First-principles data

1. KCl (Cmcm): r²SCAN a-axis length 5.347 Å, lattice constant b 9.255 Å, c-axis lattice parameter 6.241 Å, ρ 1.603 g/cc, average nearest-neighbor distance ⟨d_NN⟩ 3.086 Å, average distance d_avg from Cl to the 5 nearest atoms 3.100 Å [expt.: KCl (Fm-3m): density = 1.984 g/cm³ (single crystal, 293 K)]
2. HfMoN (P4/nmm): PBEsol+DMFT largest long-lived d-shell local moment in the paramagnetic state 0.064 Bohr magnetons, largest instantaneous d-electron local moment 1.726 Bohr magnetons, ratio of the quasiparticle effective mass to the band mass 1.069
3. TaNbCu3Ti3 (P4mm): GGA-PBEsol (remark: without LO-TO splitting) highest phonon wavenumber at q = 0 (without LO–TO splitting) 290 cm⁻¹
4. ordered Ga0.5Al0.5BSb2 (Pmm2), ε_biax = +3% in the (001) plane, all other strains zero: r²SCAN strain energy 20.19 meV/atom, average in-plane normal stress (+ tensile, − compressive) 4.303 GPa
5. BiAuOSe (Cmme): r²SCAN mean atomic volume 19.6 A^3/atom
6. ordered Ga0.75Al0.25P0.5Sb0.5 (P3m1), uniaxially strained by +2% along [11-20], zero transverse strain: PET-OMat-S (machine-learned potential) strain energy 2.982 meV/atom, applied uniaxial stress (σ > 0 for tension) 1.853 GPa
7. Sn5S2Se3 (R-3m): GGA-PBEsol lowest Γ-point phonon frequency excluding acoustic modes (imaginary reported as negative) 29.85 cm⁻¹
8. Nb3Zn2 (I4/mmm): GGA-PBEsol resistivity–mean free path product in the basal plane 9.864 10⁻¹⁶ Ω m², c-axis resistivity scaling figure of merit (ρ_0λ) 10.59 10⁻¹⁶ Ω m², polycrystalline Poisson's ratio ν (Hill average) 0.426